Computed values

rhombohedral Ge1 In2 Ni1 O6 (space group R3), Ge-site Al, substituted fraction x = 1/4; DFT (r2SCAN); substitutional energy -2.2 eV
rhombohedral K1 La1 S1 Se1 (11-20) (space group R3m), 4.3 Å thin film; DFT (r2SCAN); theoretical smallest valence-to-conduction band gap at the same k-point 3.293 eV
cubic Cu3 Ni1 Te4 (space group P-43m), Te-site Sb, substituted fraction x = 1/16; PET-MAD-S 1.6 (machine-learned potential); substitutional energy 0.7 eV
tetragonal Al4 Pd1 Pt3 Sr2 (space group P-4m2), neutral Al vacancy defect (site 1 of 3), periodic cell with 30 atoms; TASK; density of states within about 0.4 eV of the Fermi energy 0.391 states/eV per atom